Computed values

cubic Mo (space group Im3̄m, no. 229), substitutional-interstitial Ru-N pair (Ru on the Mo site), 4.84 Å pair in a 108-site cell, 1 host atom common to both first shells, N–Mo coordination number 6; r2SCAN; shortest nitrogen-molybdenum distance 1.95 Å